At the AM05 level, AuAgLa2 (space group R-3m) shows a volume of 29.3 Å³/atom.
According to B1WC, beta-moly disilicide (space group P6_222) (+1.2% isotropic strain within the (10-10) plane) has a computed band gap of 0.75 eV.